Calculated properties

crystal  space group  case  theory  remark  result
Sn-doped InSb (F-43m, 4.5×10²⁰ cm⁻³, 3.12% of Sb sites substituted)  -  periodically arranged neutral impurities, cell dimensions from r2SCAN+rVV10 for the undoped crystal, no spin-orbit interaction  LAK on r²SCAN geometries  not checked against measurements  number of mobile holes per impurity atom 1
thermal-mode ALD Co on Co(0001) (precursor: CoH(PF₃)₄, co-reactant: HCOOH)  -  doses: 10 Pa for 2 s then 100 Pa for 10 s, with 5 s purges  a mean-field microkinetic model on RPBE//rev-vdW-DF2 (worse than guessing on published processes)  this model missed its lab check; no growth of Co; that may be false, as this functional puts deposition too far uphill  net Co deposition per ALD cycle at 100 °C 0.00 atoms/nm²; net Co deposition per ALD cycle at 200 °C 0.00 atoms/nm²; net Co deposition per ALD cycle at 300 °C 0.00 atoms/nm²; net Co deposition per ALD cycle at 400 °C 0.00 atoms/nm²
gallium zinc oxide (amorphous, 1 Ga per 2 Zn)  -  Zn atom (bonded to 4 O; 3.63 Å from the defect) at an O vacancy (charge +2; the missing O was bonded to 1 Ga and 2 Zn; nearest metals Zn at 2.3 Å, Zn at 2.6 Å, Ga at 2.9 Å, Zn at 3.1 Å and Zn at 3.1 Å)  HSE06 on r²SCAN geometries  such values missed their lab check; a learned potential made the glass; the sign means little, as η is near 1  C_Q(⁶⁷Zn) -28.5 MHz
O diffusion along the coincidence interface of Al(111) with Ti-terminated TiN(111)  -  matched at 13:12 surface cells, rotated by 16.1°, TiN strained by -1.7% and -1.7%  RPBE  the same calculation in r2SCAN missed its lab check; an idealized interface  substitutional O energy relative to the most stable O site there 0.34 eV; excess energy of O on an interstitial site over the most favorable O configuration there 0.00 eV
hexagonal La₂O₃  -  C-for-La substitution (C_{La}), M_tot = 2 μ_B at q = +3, M_tot = 1 μ_B at q = +2  HSE  the same atoms are lower as another defect; the host itself traps this carrier about as well  triple donor level (3+/2+) above Ev 0.47 eV; triple donor level (3+/2+) below Ec 4.77 eV
hexagonal Ti  No. 194  substitutional La atom (La_{Ti})  r²SCAN  -  La site moment, m(La) 0 μ_B; V_rel 13.1 Å³; d_min(La-Ti) 3.01 angstrom
monoclinic ZrO₂  No. 14  Nb-for-Zr substitution adjacent to an O vacancy (Nb_{Zr}–V_{O}), charge +2, spin 1/2, on the O site with 3 Zr at a mean 2.09 Å, about C1 symmetry, nucleus: Zr with 6 O at 2.04 to 2.24 Å, 3.57 Å from the atom with the most spin  r²SCAN on HSE06 geometries  hardly checked against measurements for such a metal; the isotropic part is numerically unsure by about 3 MHz; the isotropic part lacks core polarization; in a test radical the isotropic part was over 25% off the all-electron value  ⁹¹Zr isotropic hyperfine coupling constant 7.38 MHz
indium gallium oxide (amorphous, 1 In per 2 Ga)  -  O atom (bonded to 2 In and 1 Ga; 3.42 Å from the defect) at interstitial H (charge +1; as a hydroxyl; nearest metals Ga at 2.3 Å, In at 2.4 Å, In at 2.6 Å, Ga at 2.7 Å and In at 2.9 Å)  r²SCAN  such values missed their lab check; a learned potential made the glass  C_Q(¹⁷O) 4.69 MHz; asymmetry parameter η of the electric field gradient tensor 0.48
Si(100)-p(2×2) (clean, buckled dimers)  -  N atom (bonded to 2 H and C, and to Si of the surface) of intact adsorbed EtNH2, at a coverage of 0.85/nm²  PBEsol ΔSCF on r²SCAN+rVV10 geometries  -  EB(N 1s) (adsorbate-free surface E_vac = 0, calibrated to one experimental line) 406.33 eV
rutile SnO₂  No. 136  In-for-Sn substitution adjacent to an In-for-Sn substitution (In_{Sn}–In_{Sn}), charge -1, spin 1/2, about Cs symmetry, nucleus: Sn with 6 O at 2.01 to 2.12 Å, 2.12 Å from the atom with the most spin  DD-PBE0 on HSE06 geometries  -  net unpaired spin inside the atomic Voronoi polyhedron -0.006 electrons
3C-SiC  No. 216  Ag-for-Si substitution (Ag_{Si}), 3C polytype, charge -2, spin 1/2, about C3v symmetry, nucleus: Ag with 4 C at 2.15 to 2.16 Å, part of the defect, 2.16 Å from the atom with the most spin  r²SCAN on HSE06 geometries  transition-metal guests' couplings missed their lab check; the orbital term is left out, and may be large  anisotropic ¹⁰⁷Ag hyperfine constant b (A∥ = a + 2b) -21.5 MHz
GaN in the flat-layer P6_3/mmc-type hexagonal structure (planarity imposed), with Mg on 4.17% and Ge on 4.17% of cation sites  -  fully relaxed Ga₄₄Mg₂Ge₂N₄₈ supercell, one special quasi-random structure  HSE06 on r²SCAN+rVV10 geometries  not checked against measurements  total energy difference with respect to the wurtzite phase 470.7 meV per formula unit